Calculated properties

bromellite (beryllium oxide), As dopant on a Be site, growth conditions chosen to minimise the dopant's formation energy, chemical potentials of 0 eV (As) and -3.85 eV (Be) referenced to the elements by r2SCAN with HSE06 band edges (remark: not converged with the cell's size; an unsure finite-size correction; not checked against measurements) => formation energy with Fermi level at valence band top (charge -4) 36.60 eV
amorphous Al2O3 with 7.2 OH groups/nm², surface O atom (bonded to H and Al, and to Si of the adsorbate; 0.1 Å below the adsorbate-free surface's top heavy atom) beside intact adsorbed SiH2I2, adsorbed at an areal density of 0.90/nm² by PBEsol ΔSCF on r2SCAN+rVV10 geometries (remark: its lab check passed, but had no case like this; one small patch, and a learned potential made the glass; the surface is metastable, as it has a lower form; partly dissociated, with a bond stretched by over 18%; a bond of the surface opens) => core-level O 1s binding energy (from the vacuum level of the adsorbate-free surface, calibrated to one measured line) 538.73 eV, core-level O 1s binding-energy shift (relative to the substrate's own line) 2.69 eV